Computed values

Q: What does HISS give for intermetallic Co4Ni2AlIn5 in I4/mmm (remark: doubtful: the cell and its end members may not have kept one structure)?
A: The mixing enthalpy with respect to P4/mmm Co2NiAl3 and P4/mmm Co2NiIn3 is 351.8 meV atom⁻¹.